| Compound | Case | Method | Remark | Spring constant for stretching between barium and each of the 2 closest silicon atoms adjacent to it or to its initial position [eV/Å²] | Ba–Si stretching force constant for the 3rd nearest Si among the neighbors of Ba and of its initial site [eV/Å²] | Radial force constant for the 4th shortest Ba–Si contact (counting Si atoms neighbouring Ba or its unrelaxed site) [eV/Å²] |
|---|---|---|---|---|---|---|
| Si-I | Ba substitutional, off-site Ba, q = +1, total spin moment 1 μB | r2SCAN | rough, as an atom is too loosely held to be harmonic | 3.9 | 3.4 | 3.1 |